Simulation summary

a 5-layer stack of H-MoTe2 in AbA CaC BcB CaC AbA stacking (sites lettered from the bottom, anions in capitals) was studied in r²SCAN+rVV10 (remark: not checked against measurements), where its calculated band gap equals 1.00 eV. Within HISS + one-dimensional multiphonon theory with HSE06 coupling, a mercury-on-tin substitution (Hg(Sn)) in rutile SnO2 (P4_2/mnm) (net spin 1 μB at charge -1 and 0 μB at charge -2) (remark: from an extrapolated curve; other routes probably dominate; such values missed their lab check badly, and real capture can be far faster) is found to have a direct multiphonon capture cross-section at 300 K (hole capture at charge -2) of 1.9e-24 cm². Within PBEsol on rescaled r²SCAN geometries, an isolated [100] nanowire with a diameter of 0.75 nm, made of tetragonal Ru2Al3 (I4/mmm) (10 atoms per repeat, as Al6Ru4) (remark: functionals differ widely on its moments) is found to have a largest atomic magnetic moment of 0.00 μB. Within PBEsol ΔSCF on r²SCAN+rVV10 geometries, an O atom (in CO; bonded to C) of the adsorbed product of the step Ni(CO)4 → Ni(CO)3* + CO* on clean Al(111) (coverage 0.91 per nm²) (remark: not checked against measurements; the product may have lower forms) is found to have a core-level O 1s binding-energy shift (relative to O bonded to C in gaseous Ni(CO)4, after adding the adsorbate-free surface's work function) of -3.69 eV. A vacancy–zinc defect pair (V(N)–Zn(Ga)) in alpha-GaN (in its lowest form at each charge) was studied in DFT-HSE06 (remark: not checked against measurements), where its relaxation volume (charge 0) equals -1.1 Å³, its slope of the formation energy with tensile biaxial strain in the (001) plane (charge 0) equals 32 meV/% and its slope of the formation energy with tensile strain under uniaxial stress along [100] (charge 0) equals 11 meV/%. the reaction (CH3)2NNH2* → N(CH3)2* + NH2* on Mo(110) precovered with 2.3 acac per nm² (1.75 nm² cell, acac: acetylacetonate) was studied in harmonic transition-state theory on RPBE//rev-vdW-DF2 (remark: the layer has a lower arrangement that the search missed; may be too fast, as any rise to the separated fragments isn't counted; the reactant is unbound in this method, so this means little), where its log10 of the forward rate constant in s⁻¹ (200 °C) equals 9.4, its log10 of the forward rate constant in s⁻¹ (300 °C) equals 10.1 and its log10 of the forward rate constant in s⁻¹ (400 °C) equals 10.6. Within DFT-r2SCAN, an interstitial boron atom (B(i)) in cubic ordered Ga0.75Al0.25P (P-43m) (an ordered alloy) is found to have a distance from the B atom to its nearest neighbour, P (charge +3) of 1.97 Å, a distance from the B atom to its nearest neighbour, P (charge +1) of 1.88 Å, a distance from the B atom to its nearest neighbour, P (charge 0) of 1.88 Å and a distance from the B atom to its nearest neighbour, P (charge -1) of 1.82 Å. Within r²SCAN+rVV10, the band of the bend of OH bonded to Si (mixed with the Si-O stretch of OH bonded to Si; motion of the slab's own bonds; the higher in wavenumber of 2 such; 2 modes per cell) at the reacting site before the step Al-O-H* + HfCl4 → Al-O-HfCl3* + HCl (earlier: AlMe3 monomer binds at O-H and loses Me as CH4, then H2O replaces the grafted group's Me with OH, releasing CH4 (twice)) on Q³ α-cristobalite SiO2(101) surface (4.9 SiOH nm⁻²) (1.6 nm² cell) (remark: such values missed their lab check in r2SCAN+rVV10) is found to have a harmonic wavenumber of the band's lowest mode of 960 cm-1 and a harmonic wavenumber of the band's highest mode of 973 cm-1. An ordered monolayer of the amine C18H39N (R-NH2 → RNH2*, R = octadecyl) on bare ZrN(100) (3.18 molecules per nm², 1 per cell) was studied in BEEF-vdW on rev-vdW-DF2 geometries (remark: not checked against measurements), where its reaction energy per molecule (from the uncoated surface and the gas, negative if favourable) equals -1.79 eV and its work function of the uncoated surface equals 2.71 eV. An unsupported (101) film with a thickness of 1.19 nm, made of tetragonal MoSi2 (I4/mmm) (12 atomic layers, both faces Si-terminated and cut 0.99 Å above the next Mo layer, with 7.4 N atoms/nm² adsorbed in an ordered layer on the top face, 300 K, current along [1-1-1]) was studied in RPBE on rescaled r²SCAN geometries (remark: not checked against measurements; partly reconstructed from the ideal cut), where its ballistic conductance per width (Fermi level shifted by -0.2 eV) equals 5.30 G₀/nm, its ballistic conductance per width (Fermi level shifted by -0.1 eV) equals 4.89 G₀/nm, its ballistic conductance per width (Fermi level shifted by +0.1 eV) equals 4.24 G₀/nm and its ballistic conductance per width (Fermi level shifted by +0.2 eV) equals 3.34 G₀/nm. Within r²SCAN+rVV10, initially unpassivated iridium (100) surface with chlorine adsorbed to an areal density of 20.4 atoms/nm² (1.18 nm² cell) (remark: a rebuilt layer, which a real surface needn't reach; from a provisional projection; r2SCAN+rVV10's magnetism here may be an artefact) is found to have a mean ICOHP of the intact back bonds to Ir before the modification (surface Ir bonded to 1 Cl of the added atoms) of -1.60 eV and a mean ICOHP of the intact back bonds to Ir after the modification (surface Ir bonded to 1 Cl of the added atoms) of -1.72 eV. Within DFT-HSE06, a vanadium-on-hafnium substitution in monoclinic HfO2 (P2_1/c) (charge -2, spin 3/2, about C1 symmetry) is found to have a net spin on all the Hf atoms of 0.05 electrons, a net spin on all the O atoms of 0.25 electrons and a net spin on all the V atoms of 2.70 electrons. Within PBEsol ΔSCF on r²SCAN+rVV10 geometries, an Al atom (bonded to 3 O, and to O of the surface) of intact adsorbed Al(OMe)3 on hydroxylated α-Al2O3 (0001) facet with bridge-bonded OH at a surface concentration of 15.3/nm² (coverage 0.73 per nm²) (remark: not checked against measurements) is found to have a core-level Al 2p3/2 binding-energy shift (relative to Al bonded to 3 O in gaseous Al(OMe)3) of -1.93 eV. Within DFT-HSE06, a palladium-on-titanium substitution (Pd(Ti)) in rutile (TiO2) (charge -2, spin 1, about D2h symmetry, nucleus: O with 2 Ti at 1.86 Å and 1 Pd at 2.16 Å, 2.16 Å from the atom with the most spin, mean of 4 alike) is found to have a principal ¹⁷O hyperfine value (smallest in size) of -23.1 MHz, a principal ¹⁷O hyperfine value (middle in size) of -23.5 MHz, a principal ¹⁷O hyperfine value (largest in size) of -43.8 MHz and a core-polarization part of the isotropic ¹⁷O hyperfine coupling of 5.32 MHz. A Zn atom (bonded to 4 O; 3.20 Å from the defect) at interstitial H (charge -1; as H on metal; nearest metals In at 1.8 Å, Zn at 2.5 Å, Zn at 2.6 Å, Zn at 2.7 Å and Zn at 3.2 Å) in amorphous indium zinc oxide with an atomic In:Zn ratio of 1:3 was studied in LAK on r²SCAN geometries (remark: such values missed their lab check; a learned potential made the glass; usually not the lowest form at this charge), where its quadrupole coupling C_Q of ⁶⁷Zn equals 19.6 MHz. Within BEEF-vdW on rev-vdW-DF2 geometries, an ordered monolayer of the phosphonic acid C10H6F17O3P (R-PO(OH)2 → RPO3H* + H*, R = 1H,1H,2H,2H-perfluorodecyl, H* on a surface anion) on pristine (110) surface of rutile GeO2 (2.8 molecules per nm², 1 per cell) (remark: this kind of calculation missed its lab check; sensitive to the slab's thickness; such changes were mostly too negative) is found to have a change in work function on coating (the step in the vacuum level, with no band bending) of -0.87 eV.